C2H3P [Cmc21]; LDA; average electron effective mass 0.98 m_0
Ge5STe4 [R-3m]; SevenNet-l3i5 (machine-learned potential); elastic modulus C11 47.72 GPa; elastic modulus C12 68.42 GPa; elastic modulus C13 34.57 GPa; elastic modulus C33 65.52 GPa; elastic modulus C44 -24.13 GPa
LaAuGa2Al4 [P4/mmm]; vdW-DF-C09; electronic DOS in a window of about ±0.2 eV centered on the Fermi energy 0.253 states/eV per atom
C5H5Br5 [P21/c]; r2SCAN+D3(BJ); frequency of the lowest Γ-point optical mode (negative values denote imaginary frequencies) 23.28 cm-1